r2SCAN predicts that Y₂Cu₅Be₂Al₃ in C2/m has an orientationally averaged coefficient of linear thermal expansion α_L at 300 K from fully quasiharmonic r²SCAN calculations of 13.1 ppm/°C and a percentage of the positive CTE contribution offset by negative-Grüneisen modes at 300 K (r2SCAN) of 0.00 %.